We ran RPA@r2SCAN on B$_4$N$_2$AsP in Pm, No. 6 (remark: doubtful: the cell and its end members may not have kept one structure) and found that its ΔH$_{mix}$ relative to B$_2$NP (Pmn21) and B$_2$NAs (Pmn21) is 9.471 meV atom⁻¹.